Computed values

formula  case  method  remark  result
surface reaction AlO(ads) → Al(ads) + O(ads) on Mo(321)  -  r2SCAN+rVV10//rev-vdW-DF2  this method puts whole depositions too far uphill  ΔE<sub>r</sub> (each adsorbed species calculated separately) 0.14 eV
reaction H2* → 2 H* on Ru(0001) precovered with 2.9 tmm per nm²  1.02 nm² cell, tmm: trimethylenemethane  RPBE//rev-vdW-DF2  not checked against measurements; an adsorbed state may be short-lived  ΔE<sub>r</sub> (each adsorbed species calculated separately) -0.48 eV
amorphous SiO<sub>2</sub> surface bearing 4.1 OH groups per nm²  reaction [C5H9O2]* + Hf(NMe2)4 → NMe2* + [C5H9O2]Hf(NMe2)3 (Hf(NMe2)4 = tetrakis(dimethylamido)hafnium) at a full inhibitor layer of pivalic acid (bound by tBuCOOH + OH* → C5H9O2* + H2O; 2.8 per nm²), less one molecule per cell,, in-plane cell area 1.45 nm²  r2SCAN+rVV10  not checked against measurements; one patch of a glass that a learned potential made; the slab has a lower form  ΔE, separated reactants → adsorbed products -1.51 eV
CH<sub>2</sub>C(O)O(ads) → CHC(O)O(ads) + H(ads) on the Rh(211) surface  -  r2SCAN+rVV10//rev-vdW-DF2  not checked against measurements; the slab's lower magnetic state isn't used  ΔE<sub>r</sub> (each adsorbed species calculated separately) -0.05 eV
bare W(110)  reaction thiophene → C4H4S* (with its ring open), 1.13 nm² cell  RPBE//r2SCAN+rVV10  not checked against measurements  ΔE, separated reactants → adsorbed products -2.71 eV
amorphous HfO<sub>2</sub> surface bearing 6.7 OH groups per nm²  reaction [C4H9S]* + MoCl5 → Cl* + [C4H9S]MoCl4 at a full inhibitor layer of butanethiol (bound by BuSH + OH* → C4H9S* + H2O; 3.3 per nm²), in-plane cell area 1.19 nm²  HSE06-D3(BJ)//r2SCAN+rVV10  not checked against measurements; one patch of a glass that a learned potential made; the separated products may be too high  energy of the separated products relative to the separated reactants -0.73 eV
C–H bond cleavage in adsorbed cyclopentadienyl to give cyclo[CCHCHCHCH]* + H* on N/Ti-terminated TiN(100)  -  r2SCAN+rVV10//rev-vdW-DF2  not checked against measurements  ΔE<sub>r</sub> (each adsorbed species calculated separately) 1.47 eV
otherwise clean Si(001)-(2×1) with one subsurface C atom directly below the reaction site  reaction SiH2* → SiH* + H* (decomposition of an adsorbed fragment; the group's H moves to a surface Si atom that is two bonds from its site) bridging the two atoms of one dimer (Si and Si), in-plane supercell area 2.36 nm²  rev-vdW-DF2//r2SCAN+rVV10  not checked against measurements  ΔE<sub>rxn</sub> -0.46 eV
HCHO* → HCO* + H* on the Si-terminated NiSi<sub>2</sub>(111) surface  -  rev-vdW-DF2  not checked against measurements  ΔE<sub>r</sub> (each adsorbed species calculated separately) 0.53 eV
dissociation of SiH<sub>2</sub>Cl<sub>2</sub>* into SiH<sub>2</sub>Cl* and Cl* on the Si-terminated HfSi(210) surface (lattice parameters b < c < a)  -  rev-vdW-DF2  not checked against measurements  ΔE<sub>r</sub> (each adsorbed species calculated separately) -0.52 eV
organosilicate glass (SiCOH) with CH3/Si = 1 (Si<sub>22</sub>C<sub>22</sub>O<sub>33</sub>H<sub>66</sub> model)  reaction Si-O + H2O → Si-OH + H-O of one molecule with one Si-O bond, single typical site: bond length 1.63 Å, Si under attack with 3 O and 1 C neighbors, departing O with 2 Si neighbors and a bond angle of 148°  r2SCAN on r2SCAN+rVV10 geometries  the same calculation in r2SCAN+rVV10 missed its lab check on reaction energies; the glass is a bond-switching model  overall reaction energy from the free gas molecule and guest-free glass to the product (negative if downhill) 0.21 eV
amorphous Si<sub>3</sub>N<sub>4</sub>, surface groups: 4.3 NH<sub>2</sub>/nm² + 4.3 NH/nm²  reaction N-H* + MoCl5 → N-MoCl4* + HCl at a full inhibitor layer of pivalic acid (bound by tBuCOOH + NH2* → C5H9O2* + NH3; 3.4 per nm²), less one molecule per cell,, in-plane cell area 1.16 nm²  optB88-vdW//r2SCAN+rVV10  not checked against measurements; its edge-sharing tetrahedra may be unusually reactive; one patch of a glass that a learned potential made; the slab has a lower form  energy of the separated products relative to the separated reactants -0.10 eV